First-principles data

Q: What does HSE06 (relaxed in HSE06) give for an interstitial O2 molecule in amorphous Ga-Zn oxide (Ga:Zn = 1:2) (Fermi level at the conduction band minimum, against O2 gas) (remark: a learned potential made the glass; not checked against measurements, and a related check on crystals missed; without dispersion)?
A: The standard deviation of the formation energy across sites adjacent to voids in charge state 0 is 0.32 eV, the standard deviation of the formation energy across sites adjacent to voids in charge state -1 is 0.39 eV and the standard deviation of the formation energy across sites adjacent to voids in charge state -2 is 0.37 eV.

Q: What does HSE06 (relaxed in HSE06) give for an interstitial N2 molecule in amorphous Ga-Zn oxide (Ga:Zn = 5:1) (Fermi level at the conduction band minimum, against N2 gas) (remark: a learned potential made the glass; not checked against measurements; without dispersion)?
A: The standard deviation of the formation energy across sites adjacent to voids in charge state 0 is 0.35 eV.